Calculated properties

compound & symmetry & method & result \\
\hline
rhombohedral Ag$_4$GeSb$_3$Te$_8$ & R$\bar{3}$m & r2SCAN+rVV10 & band center ε_5s − E$_F$ of occupied Sb states -9.16 eV; 5p orbital population per Sb atom (occupied states) 2.8; 5s orbital population per Te atom (occupied states) 1.9; band center ε_5s − E$_F$ of occupied Te states -11.47 eV; 5p orbital population per Te atom (occupied states) 4.4; band center ε_5p − E$_F$ of occupied Te states -3.07 eV \\
orthorhombic SrZnP$_{14}$ & Pnma & r2SCAN & P–P nearest-neighbor distance 2.19 angstrom; shortest Zn–P distance 2.40 angstrom; shortest Sr–P distance 3.05 angstrom \\
monoclinic CuZnGe$_2$O$_6$ & C2/c & r2SCAN+U & mean Cu Bader volume 9.0 Å3; mean Zn Bader volume 9.5 Å3; mean Ge Bader volume 7.8 Å3; mean O Bader volume 13.2 Å3 \\
orthorhombic W$_2$FeB$_2$ & Immm & r2SCAN & ε″ (interband, 3 eV) 16; ε″ (interband, 5 eV) 14 \\